## Fe6CoPt (P4/mmm), uniaxial strain ∥ [110]: -3.6%
DFT-PBE results
electronic density of states near the Fermi level (within about 0.2 eV): 0.638 states/eV per atom
spin polarization around the Fermi energy: -46.54 %
largest single-site spin moment (m_max): 2.732 μ_B
E_strained − E_unstrained: 7.606 meV per atom
σ_uniaxial (tensile > 0): -5.518 GPa

## TiWAl2 (P3m1)
PET-MAD-S 1.6 (machine-learned potential) results
E_f: 0.04 eV atom⁻¹

## La3TiAl2O9 (Cmmm), (001) plane strained biaxially by +1.6%
SevenNet-0 (machine-learned potential) results
E_strained − E_unstrained: 4.846 meV per atom
mean biaxial stress (tension positive): 4.157 GPa

## FeNiB8 (C2/m)
PET-OMat-S (machine-learned potential) results
bulk modulus: 231 GPa

## Pt3Ni2Ge2Si3 (Cmmm), at a pressure of 8 GPa
DFT-PBE results
electronic density of states near the Fermi level (within about 0.2 eV): 0.412 states/eV per atom

## HfZr3N4 (P4/mmm), (001) plane strained biaxially by +2.4%
PET-MAD-S 1.6 (machine-learned potential) results
atomic volume: 12.5 Å3/atom

## Rh2Ni (P-3m1)
DFT (LDA) results
E_f: 0.06 eV atom⁻¹

## V4Ni4B2Si5 (I4/mmm)
DFT-PBE results
atomic volume: 11.5 Å3/atom